DFT results

orthorhombic BaSrHfTiO$_{6}$ (Pmm2, #25) by GGA-PBE (remark: doubtful: the cell and its end members may not have kept one structure) → mixing energy relative to BaSrTi$_{2}$O$_{6}$ and BaSrHf$_{2}$O$_{6}$ in the P4mm structure 2.900 meV/atom
rhombohedral Ca$_{2}$PI(11-20) slab (R-3m, #166), t$_{film}$ = 4.3 Å by AM05 (remark: doubtful: it includes the strain energy of another functional's geometry) → specific surface energy 0.6 J/m2
TaNbN2 (Pmm2), P substituting for N (next to 2 Nb and 4 Ta), 1 in 16 by GGA-PBE → near-Fermi-level density of states (DOS, window half-width ≈ 0.4 eV) 0.105 states/eV per atom
orthorhombic HfZr$_{2}$TiO$_{8}$ (Cmmm, #65), substitutional phosphorus on the oxygen site (P$_\text{O}$) (next to 1 Hf and 2 Zr), site fraction 1/16 by SCAN → net μ$_{spin}$ per cell 1 Bohr magnetons, maximum spin magnetic moment on a single atom 0.338 Bohr magnetons
monoclinic W$_{2}$Mo$_{2}$S$_{5}$Se$_{3}$ (Cm, #8) by PBE+D3(BJ) → volume per atom 18 Å³/atom
Mo3B2 (P4/mbm), neutral Mo vacancy (6-fold site), 30-atom cell, B-rich by r²SCAN → E$_{f}$ 2.0 eV
hexagonal ThNiIn (P-62m, #189) by r²SCAN+rVV10 (remark: doubtful: it includes the strain energy of another functional's geometry) → formation enthalpy -0.5 eV/atom
hexagonal NbCu(10-10) slab (P6$_{3}$/mmc, #194), t$_{film}$ = 3.4 Å by GGA-PBEsol → average distance from each atom to its closest neighbor 2.396 Å, film thickness t from the outermost nuclear positions 1.732 Å, shortest nearest-neighbor distance 2.331 Å
marcasite-type ruthenium diarsenide(100) slab, t$_{film}$ = 10.9 Å by LDA → workfunction 5.0 eV
body-centered tetragonal indium metal, neutral single vacancy (V$_\text{In}$), 27 atoms/cell by AM05 → near-Fermi-level density of states (DOS, window half-width ≈ 0.4 eV) 0.479 states/eV per atom
2H-aluminium nitride(10-10) slab, t$_{film}$ = 16.3 Å by r²SCAN → conduction band minimum below the vacuum level 2.5 eV [experiment: AlN (P63mc): electron affinity = 1.9 eV]
4H-carborundum, substitutional phosphorus on the silicon site (P$_\text{Si}$) (site 2 of 2), +1.2% biaxial strain in the (0001) plane, 1/16 doping by RPBE (remark: doubtful: it includes the strain energy of another functional's geometry) → substitution energy E$_{sub}$ 2.1 eV
orthorhombic BaAg$_{2}$SnS$_{4}$(010) slab (I222, #23), t$_{film}$ = 7.1 Å by r²SCAN → conduction band minimum below the vacuum level 3.9 eV
rhombohedral Ga$_{2}$TeSe (R3m, #160), two-dimensional crystal, thickness 1 layer by PET-OMat-S (machine-learned potential) (remark: doubtful: it includes the strain energy of another functional's geometry) → formation enthalpy -0.4 eV/atom
rhombohedral In$_{4}$AsSb$_{3}$ (R3m, #160), neutral indium monovacancy (V$_\text{In}$) (site 4 of 4), 32 atoms/cell by GGA-PBEsol → near-Fermi-level density of states (DOS, window half-width ≈ 0.4 eV) 0.275 states/eV per atom
WMoS4 (C2/m) by PBE+D3(BJ) → average interlayer spacing 6.046 Å